With PBEsol, we obtain for the Mo_Ni substitutional defect at the (110) twin boundary in MnP-type NiSi (one solute atom per 0.68 nm²) (remark: not checked against measurements) a lowest segregation energy, referenced to a substitutional site in bulk NiSi (negative values favour segregation) of -0.41 eV.